First-principles data

1. RuIn2K2O6 (space group C2/m): r²SCAN mean atoms-in-molecules (AIM) charge on K 0.85 e, mean atoms-in-molecules (AIM) charge on In 1.87 e, mean atoms-in-molecules (AIM) charge on Ru 1.83 e, mean atoms-in-molecules (AIM) charge on O -1.21 e
2. Pu3UP4 (space group Pm-3m): r²SCAN mean atoms-in-molecules (AIM) charge on U 1.71 e, mean atoms-in-molecules (AIM) charge on Pu 1.56 e, mean atoms-in-molecules (AIM) charge on P -1.60 e
3. Cs2CrRhS4 (space group C2/c): r2SCAN+rVV10 mean atoms-in-molecules (AIM) charge on Cs 0.81 e, mean atoms-in-molecules (AIM) charge on Cr 1.24 e, mean atoms-in-molecules (AIM) charge on Rh 0.27 e, mean atoms-in-molecules (AIM) charge on S -0.79 e
4. Ru5TaZr2B2 (space group P4/mbm): r²SCAN mean atoms-in-molecules (AIM) charge on Zr 1.72 e, mean atoms-in-molecules (AIM) charge on Ta 1.25 e, mean atoms-in-molecules (AIM) charge on Ru -0.79 e, mean atoms-in-molecules (AIM) charge on B -0.36 e
5. SnCu3SeS3 (space group Cm): r²SCAN mean atoms-in-molecules (AIM) charge on Cu 0.55 e, mean atoms-in-molecules (AIM) charge on Sn 1.43 e, mean atoms-in-molecules (AIM) charge on Se -0.64 e, mean atoms-in-molecules (AIM) charge on S -0.82 e
6. CeCs3F7 (space group Cm): r²SCAN mean atoms-in-molecules (AIM) charge on Cs 0.93 e, mean atoms-in-molecules (AIM) charge on Ce 2.63 e, mean atoms-in-molecules (AIM) charge on F -0.77 e
7. C10H13NO5Rh (space group P-1): r2SCAN+rVV10 mean atoms-in-molecules (AIM) charge on N -1.30 e, mean atoms-in-molecules (AIM) charge on H 0.11 e, mean atoms-in-molecules (AIM) charge on Rh 1.07 e, mean atoms-in-molecules (AIM) charge on C 0.47 e, mean atoms-in-molecules (AIM) charge on O -1.18 e
8. VSe3 (space group P21/m): r2SCAN+rVV10 mean atoms-in-molecules (AIM) charge on V 1.40 e, mean atoms-in-molecules (AIM) charge on Se -0.47 e
9. NaAgC2 (space group P4/mmm): r²SCAN mean atoms-in-molecules (AIM) charge on Na 0.87 e, mean atoms-in-molecules (AIM) charge on Ag 0.32 e, mean atoms-in-molecules (AIM) charge on C -0.59 e
10. PtVHf2N (space group P4/mmm): r²SCAN mean atoms-in-molecules (AIM) charge on Hf 1.77 e, mean atoms-in-molecules (AIM) charge on V 0.99 e, mean atoms-in-molecules (AIM) charge on Pt -2.51 e, mean atoms-in-molecules (AIM) charge on N -2.02 e
11. C22H12Br2N2O2 (space group Pc): r2SCAN+rVV10 mean atoms-in-molecules (AIM) charge on C 0.03 e, mean atoms-in-molecules (AIM) charge on H 0.06 e, mean atoms-in-molecules (AIM) charge on O -0.40 e, mean atoms-in-molecules (AIM) charge on N -0.26 e, mean atoms-in-molecules (AIM) charge on Br -0.01 e
12. InCa2N (space group R-3m): r²SCAN mean atoms-in-molecules (AIM) charge on Ca 1.36 e, mean atoms-in-molecules (AIM) charge on In -0.70 e, mean atoms-in-molecules (AIM) charge on N -2.02 e
13. Pt7GaGe2Bi2 (space group I4/mmm): r²SCAN mean atoms-in-molecules (AIM) charge on Pt -0.54 e, mean atoms-in-molecules (AIM) charge on Ga 0.99 e, mean atoms-in-molecules (AIM) charge on Ge 0.69 e, mean atoms-in-molecules (AIM) charge on Bi 0.71 e
14. Zn11AgHf (space group C2/m): r²SCAN mean atoms-in-molecules (AIM) charge on Hf 1.47 e, mean atoms-in-molecules (AIM) charge on Ag -0.56 e, mean atoms-in-molecules (AIM) charge on Zn -0.08 e
15. InO2H (space group Pnnm): r²SCAN mean atoms-in-molecules (AIM) charge on In 1.98 e, mean atoms-in-molecules (AIM) charge on O -1.30 e, mean atoms-in-molecules (AIM) charge on H 0.63 e
16. RhRuTaO6 (space group P42nm): r²SCAN mean atoms-in-molecules (AIM) charge on Rh 1.51 e, mean atoms-in-molecules (AIM) charge on Ru 1.88 e, mean atoms-in-molecules (AIM) charge on Ta 3.02 e, mean atoms-in-molecules (AIM) charge on O -1.07 e
17. GaSrAtO6 (space group P-31c): r²SCAN mean atoms-in-molecules (AIM) charge on Sr 1.72 e, mean atoms-in-molecules (AIM) charge on Ga 2.01 e, mean atoms-in-molecules (AIM) charge on At 3.31 e, mean atoms-in-molecules (AIM) charge on O -1.17 e
18. ordered GeBr1.5Cl0.5 (space group C2/m): r2SCAN+rVV10 mean atoms-in-molecules (AIM) charge on Ge 1.04 e, mean atoms-in-molecules (AIM) charge on Br -0.49 e, mean atoms-in-molecules (AIM) charge on Cl -0.59 e
19. Sr3Pd2Sn9 (space group Immm): r²SCAN mean atoms-in-molecules (AIM) charge on Sr 1.35 e, mean atoms-in-molecules (AIM) charge on Pd -0.72 e, mean atoms-in-molecules (AIM) charge on Sn -0.29 e
20. ordered CaMg0.25Zn0.75 (space group R-3m): r²SCAN mean atoms-in-molecules (AIM) charge on Ca 1.26 e, mean atoms-in-molecules (AIM) charge on Mg -0.44 e, mean atoms-in-molecules (AIM) charge on Zn -1.54 e
21. IrNi3Co3 (space group P63/m): r²SCAN mean atoms-in-molecules (AIM) charge on Co 0.29 e, mean atoms-in-molecules (AIM) charge on Ni -0.03 e, mean atoms-in-molecules (AIM) charge on Ir -0.77 e
22. CaNi7O12 (space group Im-3): r2SCAN+U mean atoms-in-molecules (AIM) charge on Ca 1.62 e, mean atoms-in-molecules (AIM) charge on Ni 1.49 e, mean atoms-in-molecules (AIM) charge on O -1.01 e
23. Al2FeSe3S (space group P1): r²SCAN mean atoms-in-molecules (AIM) charge on Fe 1.01 e, mean atoms-in-molecules (AIM) charge on Al 2.25 e, mean atoms-in-molecules (AIM) charge on Se -1.35 e, mean atoms-in-molecules (AIM) charge on S -1.46 e
24. RhCoBaO6 (space group P1): r2SCAN+U mean atoms-in-molecules (AIM) charge on Ba 1.70 e, mean atoms-in-molecules (AIM) charge on Co 1.69 e, mean atoms-in-molecules (AIM) charge on Rh 1.94 e, mean atoms-in-molecules (AIM) charge on O -0.89 e
25. BaAgTlF6 (space group P312): r²SCAN mean atoms-in-molecules (AIM) charge on Tl 1.93 e, mean atoms-in-molecules (AIM) charge on Ag 0.78 e, mean atoms-in-molecules (AIM) charge on Ba 1.76 e, mean atoms-in-molecules (AIM) charge on F -0.75 e
26. La4As2O4S5 (space group P1): r²SCAN mean atoms-in-molecules (AIM) charge on La 2.09 e, mean atoms-in-molecules (AIM) charge on As 0.85 e, mean atoms-in-molecules (AIM) charge on O -1.34 e, mean atoms-in-molecules (AIM) charge on S -0.93 e
27. V9Sc7O24 (space group P1): r2SCAN+U mean atoms-in-molecules (AIM) charge on Sc 2.09 e, mean atoms-in-molecules (AIM) charge on V 1.95 e, mean atoms-in-molecules (AIM) charge on O -1.34 e
28. Ga5Rh9Ca4 (space group R-3m): r²SCAN mean atoms-in-molecules (AIM) charge on Ca 1.38 e, mean atoms-in-molecules (AIM) charge on Rh -0.80 e, mean atoms-in-molecules (AIM) charge on Ga 0.34 e
29. La2HgI6 (space group P-31m): r2SCAN+rVV10 mean atoms-in-molecules (AIM) charge on La 1.88 e, mean atoms-in-molecules (AIM) charge on Hg -0.02 e, mean atoms-in-molecules (AIM) charge on I -0.62 e
30. Y2RhCu3Ge4 (space group P-4m2): r²SCAN mean atoms-in-molecules (AIM) charge on Y 1.74 e, mean atoms-in-molecules (AIM) charge on Rh -0.84 e, mean atoms-in-molecules (AIM) charge on Cu -0.33 e, mean atoms-in-molecules (AIM) charge on Ge -0.41 e
31. Ag2UO10P2 (space group C2/m): r²SCAN mean atoms-in-molecules (AIM) charge on Ag 1.14 e, mean atoms-in-molecules (AIM) charge on U 3.15 e, mean atoms-in-molecules (AIM) charge on P 3.88 e, mean atoms-in-molecules (AIM) charge on O -1.32 e
32. C10H12N6O2 (space group P21/c): r2SCAN+rVV10 mean atoms-in-molecules (AIM) charge on C 0.49 e, mean atoms-in-molecules (AIM) charge on H 0.30 e, mean atoms-in-molecules (AIM) charge on O -1.24 e, mean atoms-in-molecules (AIM) charge on N -0.99 e